Simulation summary

Formula & Space group & Functional & Enthalpy of formation [eV atom⁻¹] \\
\hline
CuIr3O8 & No. 65 & r²SCAN & -0.9 \\
NaSnSb & No. 186 & HSE06 & -0.3 \\